## RaHI in P4/nmm
r2SCAN+rVV10 results
atomic volume: 30.8 Å^3/atom

## monoclinic Sr₃Ce₂UAs₆ in C2/m, no. 12
r2SCAN+rVV10 results
DOS at E_F: 0.90 per eV per atom

## CsYSnI6 in P312
r2SCAN+rVV10 results
average Cs Bader charge: 0.84 e
average Y Bader charge: 1.98 e
average Sn Bader charge: 1.01 e
average I Bader charge: -0.64 e

## orthorhombic Zr₂TiZn₂ in Cmmm, no. 65
r²SCAN results
site-averaged Ti spin moment (incl. induced contributions): 1.97 μB

## TlNiTcF6 in Imma
HSE results
size of the largest magnetic moment inside any nickel atomic sphere: 1.75 μB
size of the largest magnetic moment inside any technetium atomic sphere: 1.24 μB

## monoclinic Sr₃In₂ in C2/c, no. 15
r²SCAN results
V_zz at the In nucleus: 6.27 ×10²¹ V/m²
In quadrupolar asymmetry parameter η_Q: 0.75
magnitude of the In quadrupole coupling constant: 117 MHz
highest NQR transition frequency for In: 18.6 MHz

## WIr3 in Pmmn
r²SCAN results
lightness in the CIE L*a*b* color space: 82
CIELAB a*: 0.00
b* value: -1
chroma C*: 1

## hexagonal Na₆WN₄ in P6₃mc, no. 186
r²SCAN results
calculated energy gap: 2.11 eV

## monoclinic bismuth(III) bromide (BiBr₃) in C2/m, no. 12
HSE results
calculated minimum direct energy gap: 3.45 eV
calculated E_g (with SOC): 2.51 eV
calculated min. direct gap (incl. SOC): 2.51 eV

## tetragonal Ti₅CrSb₂ in I4/mcm, no. 140
r²SCAN results
calculated E_g (with SOC): 0.00 eV

## monoclinic C₇H₁₆N₂O₄ in P2₁, no. 4
r2SCAN+rVV10 shifted to the HSE06 gap results
n (λ = 589 nm, E at 36° to c): 1.56
n (E ∥ b, λ = 589 nm): 1.57
n(589 nm) at 33° from the a axis: 1.59

## monoclinic Rb₂CaCe₂S₆ in C2/m, no. 12
r2SCAN+rVV10 results
V_zz at the Rb nucleus: -5.10 ×10²¹ V/m²
Rb quadrupolar asymmetry parameter η_Q: 0.21
magnitude of the Rb quadrupole coupling constant: 16.5 MHz
highest NQR transition frequency for Rb: 8.29 MHz
V_zz at the Ca nucleus: 1.41 ×10²¹ V/m²
Ca quadrupolar asymmetry parameter η_Q: 0.38